- Ba2ScO3F (I4mm, #107): DFT-r2SCAN average QTAIM atomic volume of Ba 24.1 Å³, average QTAIM atomic volume of Sc 8.3 Å³, average QTAIM atomic volume of O 14.9 Å³, average QTAIM atomic volume of F 15.2 Å³
- BaNd2PtO5 (P4/mbm, #127): DFT-r2SCAN average QTAIM atomic volume of Ba 23.1 Å³, average QTAIM atomic volume of Nd 15.6 Å³, average QTAIM atomic volume of Pt 18.8 Å³, average QTAIM atomic volume of O 12.7 Å³